Simulation summary

PdCuGa4 (P4/mmm) was studied in HSE06, where its calculated E_g equals 0.00 eV.
MoSnS4 (I-4) was studied in PET-MAD-S 1.6+D3(BJ) (machine-learned potential) (remark: without LO-TO splitting), where its highest Γ-point phonon frequency equals 426 cm⁻¹.
Fe2Ni3Au (P4/mmm) was studied in PBEsol+DMFT, where its largest long-lived d-shell local moment in the paramagnetic state equals 2.327 μ_B and its maximum equal-time d-shell moment equals 2.634 μ_B.
Cs2PdH6 (Fm-3m) was studied in PET-OMAD-S (machine-learned potential) (remark: without LO-TO splitting), where its highest Γ-point phonon frequency equals 1956 cm⁻¹.
MgSn2 (P-62m) was studied in HSE06 (remark: doubtful), where its DOS within ~0.2 eV of E_F equals 0.515 states/eV per atom.
cobalt phosphosulphide (P2_13) was studied in PET-OMat-S (machine-learned potential), where its volume equals 13.2 Å3/atom.
Within PET-OMAD-S (machine-learned potential), HfTi3Rh4As4 (P-43m) is found to have an E_form of -0.91 eV atom⁻¹.
Cd5OS4 (I-4m2) was studied in PBEsol, where its incompressibility equals 68 GPa.
Ni4In5Sn3 (P-43m) was studied in HSE06, where its highest phonon frequency at q = 0 for the cell used in the calculation equals 197.7 cm⁻¹.
calcium zirconium hexafluoride (R-3) (at the lattice parameters of CaTiF6) was studied in HSE06+BSE, where its binding energy of the first direct exciton equals 3.722 eV, its lowest dipole-allowed exciton energy equals 6.710 eV and its n(589 nm) with excitonic effects equals 1.504.
Within M11, GeSi5C6 (P-4m2) (at the lattice parameters of SnSi5C6) is found to have a calculated min. direct gap of 7.054 eV.
CaYB4 (P6/mmm) was studied in r2SCAN, where its E_form equals -0.42 eV atom⁻¹.
Within r2SCAN+rVV10, nickel tantalate (P4_2/mnm) is found to have a magnetic moment of 0.22 μB per atom.
Hf2ZrPt3Ni3Zn3 (Imm2) was studied in r2SCAN+rVV10, where its E_form equals -0.67 eV atom⁻¹.
Within r2SCAN, CrPt5 (P4/mmm) is found to have a DOS within ~0.2 eV of E_F of 1.162 states/eV per atom, a spin polarization near the Fermi level of 36.02 % and a highest spin moment of any atom of 2.941 μ_B.
Within evGW0@PBEsol, K2CuIrH6 (P-3m1) (biaxially strained by +0.5% in the (0001) plane) is found to have a calculated E_g of 3.73 eV.